Calculated properties

MgCdZnS3 (space group P63mc) by MACE-MPA-0 (machine-learned potential) (remark: without LO-TO splitting) -> highest phonon wavenumber at q = 0 (without LO–TO splitting) 350 cm^-1
MnZnCd2In3 (space group C2/m) by r²SCAN+rVV10 -> net magnetic moment μ 0.53 μ_B/atom
tetragonal TiTaO4 (space group I-4m2), (001) in-plane biaxial strain of +0.8% by r²SCAN -> net magnetic moment μ 0.13 μ_B/atom
MgPbSn2Te4 (space group Cmmm) by PET-OMAD-S (machine-learned potential) -> E − E(P2/m ordering) -17.09 meV atom⁻¹
tetragonal BiOBr, (001) in-plane biaxial strain of -1.5% by GW (G0W0 from PBE) -> theoretical bandgap energy 3.36 eV [experiment: unstrained BiOBr (P4/nmm): band gap 2.75 eV (indirect)]
hexagonal NaAlO2 (space group P63/mmc) by HSE06 -> theoretical minimum direct band gap 3.231 eV, hole effective mass (harmonic mean over directions) 1.118 m_0
monoclinic Sc2Ga4AlInO12 (space group C2), +1% uniaxial deformation along [100] by PET-OMat-S (machine-learned potential) -> strain energy 0.569 meV atom⁻¹, uniaxial normal stress (compression negative) 1.562 GPa
tetragonal Ti2Co3Al (space group P4/mmm), (001) in-plane biaxial strain of -2.25% by HSE12s (remark: doubtful) -> theoretical bandgap energy 0.00 eV
Hf2Co3Si4 (space group P-3m1) by r²SCAN -> formation energy per atom -0.33 eV/atom
tetragonal Be2Cd3SSe4 (space group I-4m2), (001) in-plane biaxial strain of -3% by OFR2 -> CBM effective mass 0.14 m_0
tetragonal ZrPt4Au4 (space group I4/mmm), +2.25% shear deformation between [100] and [001] by PBEsol -> electronic density of states near the Fermi level (within about 0.2 eV) 0.280 states/eV per atom, strain energy 2.010 meV atom⁻¹, shear stress τ 1.733 GPa
trigonal PbCdS2 (space group P3m1) by WC -> theoretical bandgap energy 1.04 eV
tetragonal Ni4Mn3Fe (space group I4/mmm) by PBEsol -> net magnetic moment μ 1.97 μ_B/atom
monoclinic CaO6Br2 (space group C2/c) by r²SCAN+rVV10 -> average volume per atom 14.7 Å^3/atom
rhombohedral MgV2TaO6 (space group R3) by r²SCAN -> largest single-site spin moment (m_max) 2.263 μB
orthorhombic TaW3Cu2 (space group Cmmm), +1.5% uniaxial deformation along [010] by PET-MAD-S 1.6 (machine-learned potential) -> average volume per atom 15.0 Å^3/atom
triclinic C4H5N3Te (space group P-1) by rVV10 (remark: without LO-TO splitting) -> highest phonon wavenumber at q = 0 (without LO–TO splitting) 3256 cm^-1
rhombohedral CsNa2P (space group R3m) by HSE06 -> formation energy per atom -0.29 eV/atom
y-Y2Si2O7 by r²SCAN -> d_min(O–first shell) 1.607 Å, largest O–ligand distance in the first coordination shell 1.679 Å
rhombohedral Ga2SSe2 (space group R3m) by optB88-vdW -> theoretical bandgap energy 0.00 eV
LuPd3Au (space group P1) by r²SCAN -> electronic density of states near the Fermi level (within about 0.4 eV) 0.481 states/eV per atom
monoclinic C5FeO5 (space group C2/c), biaxially strained by +2.4% in the (100) plane, cell otherwise fixed by rVV10 -> strain energy 1.236 meV atom⁻¹, average in-plane stress (σxx + σyy)/2 (tensile > 0) 0.507 GPa
cubic TiTe2 (space group Pa-3) by HSE06+D3(BJ) (remark: doubtful: it includes the strain energy of another functional's geometry) -> formation energy per atom -0.67 eV/atom [experiment: TiTe2 (P-3m1): formation enthalpy -50.9 kcal/mol]
IrPd5Si3 (space group I-4m2) by vdW-DF-cx -> average volume per atom 15.2 Å^3/atom